DFT results

Calculations on high quartz (SiO₂) with DFT (LDA) (remark: doubtful: it includes the strain energy of another functional's geometry) yield a structural energy difference relative to the Imma form of -51.25 meV atom⁻¹.